First-principles data

According to SevenNet-l3i5 (machine-learned potential), NiFe in Pm-3m has an E − E(P42/mmc) of 35.08 meV atom⁻¹.